Simulation summary

a free-standing (111) film of 5 cation layers cut from non-polar orthorhombic (Pbcn) Hf0.5Zr0.5O2 (indexed on a 4.9 × 5.7 × 5.2 Å cell, Hf and Zr in alternate planes, with 1 HF taken up on each face per 48 Å² cell) was studied in one-shot HSE06 on r2SCAN+rVV10 orbitals and geometries (remark: not checked against measurements; it may have no barrier to the lower form; sensitive to the arrangement of H; only metastable; the k-mesh can miss a band edge), where its electron affinity (EA) from the bulk conduction band minimum, higher-vacuum-level face equals 2.41 eV and its electron affinity E_vac − EC (bulk EC, lower of the two faces' vacuum levels) equals 2.32 eV.
Within one-shot HSE06 on r2SCAN+rVV10 orbitals and geometries, a freestanding (011)-oriented nonpolar Pbcn ZrO2 thin film with a thickness of 12 cation layers (Miller indices referred to a 5.0 × 5.6 × 5.2 Å cell, clean surface) (remark: not checked against measurements; the Pbcn crystal isn't quite a minimum; it may have no barrier to the lower form; only metastable; the k-mesh can miss a band edge) is found to have an electron affinity from the bulk CBM, averaged over both surfaces of 1.31 eV.